First-principles data

Within vdW-DF-C09, a NiTiSb(110) slab (space group F-43m) (slab thickness = 8.3 Å) is found to have a theoretical energy band gap of 0.00 eV.
V_Y⁰ in GaYSe2 (space group R-3m) (28-atom simulation cell, with respect to the elemental phases) was studied in SevenNet-l3i5 (machine-learned potential), where its energy of formation equals 4.55 eV.
Within rVV10, S_Mo⁰ (next to 2 Se and 4 Te) in Mo4SSe4Te3 (space group Cm) (24-atom simulation cell, with respect to the elemental phases) is found to have an energy of formation of 3.09 eV.
A neutral In vacancy in AgInGeSe4 (space group I-4) (35-atom cell) was studied in TPSSh (remark: doubtful), where its theoretical widest gap in the density of states around EF equals 0.895 eV. In experiments on undoped AgInGeSe4 (tetragonal), the band gap is 1.58 eV.